crystal  symmetry  case  theory  remark  result
monoclinic zirconium oxide  #14  nitrogen-niobium pair (NO–NbZr), charge -1, spin 1/2, on the O site with 4 Zr at a mean 2.21 Å, about C1 symmetry, nucleus: N with 1 Nb at 2.04 Å and 3 Zr at 2.14 to 2.21 Å, part of the defect, 2.04 Å from the atom with the most spin  r2SCAN on HSE06 geometries  in a test radical the isotropic part was over 25% off the all-electron value  ¹⁴N isotropic hyperfine coupling constant -1.81 MHz; ¹⁴N anisotropic hyperfine constant b (A∥ = a + 2b) 0.59 MHz
H/Si(001)-(2×1) (fully covered apart from the reacting sites)  -  band of the rock of SiH3 bonded to Ge (2 modes per cell) at the reacting site after the step SiH3CH3(g) → SiH3* + CH3* (at neighbouring atoms of two dimers in one row (bare Ge and bare Ge)), 2.4 nm² cell  rev-vdW-DF2  not checked against measurements; the product may have lower forms  infrared intensity I⊥ (per cell, field perpendicular to the surface plane) 0.9 km/mol
transition state of the gas-phase addition Mo((CH3)3CN)2Cl2 + Si2H6 → Mo(SiH3NC(CH3)3)((CH3)3CN)(SiH3)Cl2  -  singlet path  ωB97X-D3(BJ)  -  absolute value of the imaginary frequency 280 1/cm; r_Mo–Si (extra reactant–reactant bond) 2.81 angstrom; Mayer bond index of the additional Mo–Si bond joining the two reactants 0.24; q_Hirshfeld (first reactant fragment) 0.09 e
pristine Ru(0001) slab  -  band of the rock of CH3 bonded to N (mixed with the antisymmetric deformation of CH3 bonded to N; the highest in wavenumber of 3 such; 4 modes per cell) at the reacting site after the step Ti(NMe2)4 → Ti(NMe2)3* + NMe2*, 1.0 nm² cell  rev-vdW-DF2  not checked against measurements; the product may have lower forms  infrared intensity I⊥ (per cell, field perpendicular to the surface plane) 8.0 km/mol
the aqueous cleavage of the Si-O bond of Si(OH)2F-OSi(OH)3 (a cluster model of SiO2) by water (helped by HF)  -  3 further explicit waters, etchant at 1 mol/L, associative path  ωB97M-V/SMD//B3LYP-D4  this method missed its lab check; the change with temperature is unreliable  ΔG‡ at 80 °C (maximum rise in G from the reactants or any prior minimum) 74.1 kJ mol⁻¹; log10 of the per-bond transition state theory rate in s⁻¹ at 80 °C in 1 M etchant 1.9
amorphous In-Ga-Zn oxide (In:Ga:Zn = 10:1:1)  -  In atom (with a share of the trapped electrons; neighbours O at 2.06, 2.16, 2.18 and 2.43 Å; nearest metal In at 2.85 Å; 2.09 Å from the defect) at an O vacancy holding one H (charge -1; as H on metal; the missing O was bonded to 3 In and 1 Zn; nearest metals In at 2.1 Å, In at 2.1 Å, Zn at 2.2 Å, In at 2.6 Å and Zn at 3.7 Å)  LAK on r2SCAN geometries  such values missed their lab check, which had only other elements; a learned potential made the glass; it may ionize in a larger cell; metals trap two of the electrons, and in HSE06 such forms are almost never as stable as charge +1  ¹¹⁵In C_Q -230 MHz; quadrupolar asymmetry parameter ηQ 0.54
clean, distorted cubic TaN(100) surface  -  intact adsorbed HNMe2, coverage 0.65 per nm²  r2SCAN on r2SCAN+rVV10 geometries  the thin slab distorts; the surface is metastable, as it has a lower form  Φ_(surface+adsorbate) 2.75 eV
amorphous mixed oxide of indium, gallium and zinc in the atomic proportions 1:4:1  -  O atom (bonded to 3 Ga; 3.05 Å from the defect) at an O vacancy (charge +2; the missing O was bonded to 3 Ga; nearest metals Ga at 1.6 Å, Ga at 2.3 Å, Ga at 3.0 Å, Ga at 3.2 Å and Ga at 3.3 Å)  LAK on r2SCAN geometries  such values missed their lab check; a learned potential made the glass; includes a lasting rearrangement of the glass  ¹⁷O NMR quadrupolar coupling parameter C_Q 5.04 MHz
V_O near the SiO2/4H-SiC interface, polar (0001) and (000-1) faces  -  5.6 Å into the amorphous SiO2 from interface 2, the C face, (000-1), of 4H-SiC against SiO2, total charge 0, reaction: Si-Si + a free H atom → Si• + H-Si, or a bridge of H  LC-ωPBE + transition-state theory with a kT/h prefactor  one path at one site in one model; not checked against measurements  log10(k_forward [s⁻¹]), ZPE included, at 125 °C 10.6; log10(k_forward [s⁻¹]), ZPE included, at 400 °C 11.8; log10 of the reverse-reaction rate per second with zero-point vibrational energy correction, 125 °C -0.8; log10 of the reverse-reaction rate per second with zero-point vibrational energy correction, 400 °C 5.0
amorphous SiOCN containing 11 atomic percent hydrogen (modeled as Si40O40N18C10H14)  -  reaction Si-O + HCl → Si-Cl + H-O of one molecule with one Si-O bond, at one 1.66 Å bond picked as typical, with the attacked Si bonded to 2 O, 1 N and 1 C, and the leaving O to 2 Si at an angle of 120° to the bond  r2SCAN+rVV10  this method missed its lab check on reaction energies; the glass is a bond-switching model  net reaction energy E_rxn (reference: molecule in vacuum and empty glass matrix, negative values favorable) 2.01 eV
HZO (HfZrO4)  #7  nitrogen-scandium pair (NO–ScHf), polar orthorhombic phase, Hf and Zr in alternate (001) planes, charge +3, spin 1/2, on the O site with 2 Hf and 1 Zr at a mean 2.11 Å, about C1 symmetry, nucleus: O with 2 Hf at 2.10 to 2.35 Å and 2 Zr at 2.22 to 2.23 Å, 3.61 Å from the atom with the most spin  HSE06  -  isotropic ¹⁷O hyperfine constant A_iso -3.08 MHz; uniaxial hyperfine constant b of the oxygen-17 nucleus (A∥ = a + 2b) -1.56 MHz; electric quadrupole interaction constant eQV_zz/h of O-17 0.86 MHz; electric field gradient asymmetry parameter 0.69; net spin within the atom's Voronoi cell 0.009 electrons; p-projected spin magnetization within the atom's PAW sphere 0.007 electrons
amorphous In-Ga oxide (In:Ga = 1:5)  -  Ga atom (bonded to 4 O at 1.83 to 1.86 Å) (the highest in coupling of 3 such), defect-free, quenched sample 3  LAK on r2SCAN geometries  such values missed their lab check; a learned potential made the glass  NQCC C_Q for Ga-71 13.8 MHz
Al substituting for Mo at the tetragonal MoSi2(110)/Ta-terminated WC-type TaN(0001) coincidence interface  -  one solute atom per 0.71 nm², matched at 4:9 surface cells, rotated by 0.1°, TaN strained by 2.8% and 2.5%  RPBE  the same calculation in r2SCAN missed its lab check; an idealized interface, with no sites tried inside the TaN; the conductor would break within itself first  Rice-Wang strengthening energy per solute atom (positive = strengthening, negative = embrittling), solute remaining on the TaN surface -0.57 eV
fluorinated monoclinic HfO2(-111), with 18.3 F per nm²  -  ligand transfer F* + HBr → Br* + HF, which hands Br to a top Hf atom (originally bonded to 5 F and 3 O), 1.31 nm² cell  ωB97M-V//r2SCAN+rVV10  not checked against measurements; a surface atom is also pulled from its site; other bonds change too; the starting site has a lower form; the surface is metastable, as it has a lower form  energy of reaction from the isolated reactants to the adsorbed products, without desorption 0.22 eV
one F atom on free-standing monolayer 1H-WSe2 with one Se vacancy in the upper face  -  where it lands from below  rev-vdW-DF2 on r2SCAN+rVV10 geometries  -  net spin moment 1 μB
pristine copper (110) substrate  -  Co atom (in C6H5CoO; bonded to 6 C, and to 4 Cu of the surface) of the adsorbed product of the step CoCp(CO)2 → Co(C5H5)(CO)* + CO*, coverage 0.93 per nm²  r2SCAN ΔSCF on r2SCAN+rVV10 geometries  its lab check passed, but had no case like this; its calibration, in a metal, may not carry over; the product may have lower forms; less sure for a transition metal in a compound  Co 2p3/2 binding energy (referenced to the Fermi level, calibrated to one measured line) 778.39 eV
Ga-Zn-O in the amorphous phase (Ga:Zn at. ratio 2:1)  -  O atom (bonded to 3 Ga; 2.98 Å from the defect) at interstitial H (charge +1; as a hydroxyl; nearest metals Ga at 2.3 Å, Ga at 2.6 Å, Ga at 2.7 Å, Ga at 3.1 Å and Ga at 3.3 Å)  r2SCAN  not checked against measurements; a learned potential made the glass; includes a lasting rearrangement of the glass; without the cell's charged background, about 0.2 eV higher per unit of positive charge; with the core hole its sign may differ  initial-state oxygen 1s core-electron binding energy minus its mean value in the film without defects 0.88 eV; initial-state chemical shift of the O 1s XPS binding energy from the same atom's defect-free value 0.18 eV
SiO2 on the polar faces of GaN  -  O atom (bonded to 2 Si at 1.72 to 1.80 Å and 1 Ga at 1.96 Å; 0.8 Å from the defect's centre; 1.4 Å into the amorphous SiO2 from the interface at the N face (000-1) of GaN) at an O vacancy (charge +2; 1.7 Å into the amorphous SiO2 from the interface at the N face (000-1) of GaN) in a stack  HSE06 ΔSCF  atoms' shifts narrowly missed their lab check; one small model of the interface; atoms move off their sites  EB − ⟨EB⟩ for O 1s (average taken inside the amorphous SiO2 without the defect) 2.43 eV
B1 magnesia  -  boron substituting for magnesium (BMg), net spin 1 μB at charge 0 and 0 μB at charge -1  r2SCAN  one vibration describes it poorly; such barriers missed their lab check, and real ones can be far lower  ΔEb for electron capture, q = 0 (classical, from potential energy curves along the configuration coordinate) 0.74 eV
p(2×1)-O/Mo(110) (0.5 ML, threefold hollow)  -  surface Mo atom (bonded to O and 10 Mo, and to N of the adsorbate; 0.9 Å below the adsorbate-free surface's top heavy atom) beside intact adsorbed Hf(NEtMe)4, coverage 0.55 per nm²  r2SCAN ΔSCF on r2SCAN+rVV10 geometries  its lab check passed, but had no case like this; at best metastable, as a reacted form is lower  Mo 3d5/2 binding energy (referenced to the Fermi level, calibrated to one measured line) 228.20 eV; Mo 3d5/2 core-level shift with respect to the substrate line 0.30 eV; Mo 3d5/2 CLS in the initial-state approximation, relative to the substrate peak 0.46 eV; final-state term of ΔEB(Mo 3d5/2) relative to the substrate peak -0.16 eV
splitting of surface-bound AlCl3 into surface-bound AlCl2 and Cl on the Al/Sc-terminated (111) face of Al3Sc already carrying 5.2 adsorbed iodine atoms per square nanometer  -  1.16 nm² cell  harmonic transition-state theory on r2SCAN+rVV10//rev-vdW-DF2  the same calculation in rev-vdW-DF2 missed its lab check on clean surfaces' barriers; the saddle has no imaginary mode on a rigid slab; the layer rearranges into a higher form than its reference, and a lower one may exist; may be too fast, as any rise to the separated fragments isn't counted  log10 of the rate constant of the forward reaction in s⁻¹ at 200 °C 8.2; log10 of the rate constant of the forward reaction in s⁻¹ at 300 °C 9.0; log10 of the rate constant of the forward reaction in s⁻¹ at 400 °C 9.5
alpha-aluminium oxide  #167  yttrium-zinc pair (YAl–ZnAl), in its lowest form at each charge  HSE06  the supercell may bias an open shell's anisotropy; not checked against measurements  dE_f/dε_∥ ((001) biaxial strain, tension positive, charge state +1, EF = E_VBM) -514 meV/%; dE_f/dε for uniaxial stress ∥ [100] (ε > 0 in tension, q = +1, EF = E_VBM, min. over orientations) -216 meV/%; strain coefficient of the formation energy (tension positive) for uniaxial loading along [100] with free lateral relaxation, most positive over orientations, charge +1, Fermi level at EV -147 meV/%
substitutional Co–Se vacancy complex, with Co at the Mo site, in freestanding monolayer 2H-MoSe2  -  -  r2SCAN+rVV10  a lower bound, as the guest's own compounds aren't counted; not checked against measurements  formation energy of the neutral defect (Mo-rich, Co from hcp Co) 3.71 eV; formation energy of the neutral defect (Se-rich, Co from hcp Co) 2.69 eV
solid In3(C2H6Sb)3(Me)6 (C2H6Sb has SMILES [CH3][Sb-][CH3])  -  molecular crystal, space group P21/c, 4 formula units per primitive cell  rev-vdW-DF2  this method missed its lab check on differences between like compounds; melting and decomposition are ignored; this method overstates metal-organics' vapor pressures, on average over tenfold; a very soft mode may overstate the entropy and pressure; this functional's sublimation energies depend on the pseudopotentials  log10 of the vapor pressure in Pa at 50 °C -1.2